Calculated properties

ScZrSnC (P63mc), (11-20) surface, 6.7 Å film | HSE06 | computed bandgap energy 0.00 eV
ordered Mg₀.₅Zn₀.₅S₀.₈₇₅Se₀.₁₂₅ (Pm, #6), chlorine incorporated on the sulfur sublattice (site 5 of 7), site fraction 1/14 | HSE06 (remark: doubtful) | computed largest energy gap near the Fermi level 1.576 eV | computed E_LUMO − E_HOMO 0.399 eV | total magnetization of the cell 1 μB | largest atomic spin magnetic moment 0.166 μB